Simulation summary

Q: What does r²SCANh+SOC give for Y₄S₄TeSe [C2/m]?
A: The energy of mixing ΔE_mix (reference states: Y₂S₂Se and Y₂S₂Te, both in space group Immm) is 12.11 meV/atom.